First-principles data

1. amorphous In-Ga oxide (In:Ga = 3:1), O atom (bonded to 4 In; 3.37 Å from the defect) at an O vacancy holding two H (charge 0; as two H on metals; the missing O was bonded to 3 In and 1 Ga; nearest metals Ga at 2.1 Å, In at 2.2 Å, In at 2.2 Å, In at 2.3 Å and In at 3.6 Å): LAK on r2SCAN geometries (remark: such values missed their lab check; a learned potential made the glass) ¹⁷O quadrupolar coupling constant C_Q -1.72 MHz